Computed values

[r2SCAN meta-GGA] cubic CaCl2 (calcium chloride) in Pa-3, No. 205: mass density = 2.38 g/cc, energy relative to competing phases = 20 meV per atom, cohesive energy per atom = 4.26 eV per atom [lab value: CaCl2 (Pnnm): cohesive energy = 290 kcal/mol, or 4.19 eV per atom (total bonding energy per mole of formula units); CaCl2 (hydrophilite, Pnnm): density = 2.15 g/cm³]
[r²SCAN+rVV10] trigonal YFe2 in P-3m1, No. 164: mass density = 6.08 g/cc, energy relative to competing phases = 276 meV per atom, cohesive energy per atom = 4.47 eV per atom, total DOS at the Fermi energy = 0.73 per eV per atom
[r2SCAN meta-GGA] rhombohedral SrGeTe2 in R-3m, No. 166: mass density = 5.32 g/cc, energy relative to competing phases = 133 meV per atom, cohesive energy per atom = 3.47 eV per atom
[rev-vdW-DF2] trigonal MoTeSe in P31c, No. 159: mass density = 7.03 g/cc, energy relative to competing phases = 40 meV per atom
[r2SCAN meta-GGA] tetragonal TiRu2Al2 in I4/mmm, No. 139: mass density = 7.21 g/cc, energy relative to competing phases = -28 meV per atom, cohesive energy per atom = 5.72 eV per atom, total DOS at the Fermi energy = 0.01 per eV per atom
[r²SCAN+rVV10] Sr8Ni11Rh in P-3m1: mass density = 4.81 g/cc, energy relative to competing phases = 8 meV per atom, cohesive energy per atom = 3.81 eV per atom, total DOS at the Fermi energy = 0.59 per eV per atom
[r²SCAN+rVV10] Mg8In11Sn8As27 in I-4m2: mass density = 4.92 g/cc, cohesive energy per atom = 3.21 eV per atom
[r2SCAN meta-GGA] rhombohedral TiSn4Ge3O12 in R-3, No. 148: mass density = 4.95 g/cc, energy relative to competing phases = 22 meV per atom, cohesive energy per atom = 5.04 eV per atom
[r²SCAN+rVV10] hexagonal K2Br in P63/mmc, No. 194: mass density = 1.83 g/cc, energy relative to competing phases = 74 meV per atom, cohesive energy per atom = 2.35 eV per atom, total DOS at the Fermi energy = 0.27 per eV per atom
[r²SCAN+U] monoclinic CsLiCu2Si4O12 in C2/m, No. 12: mass density = 3.73 g/cc
[r²SCAN+rVV10] Ba7Al2Se9 in P312: mass density = 4.46 g/cc, energy relative to competing phases = 108 meV per atom, cohesive energy per atom = 4.60 eV per atom
[r²SCAN+rVV10] CdBeTe2 in I-42d: mass density = 5.63 g/cc, cohesive energy per atom = 3.03 eV per atom